| formula | space group | system | theory | D(E) averaged from about 0.4 eV below to about 0.4 eV above EF [states/eV per atom] |
|---|---|---|---|---|
| WReSe2S2 | - | sheet | DFT (r2SCAN) | 0.399 |
| A15 AlMo3 | Pm-3n | Pb_{Mo} defect, 1 in 24 | HSEsol | 0.397 |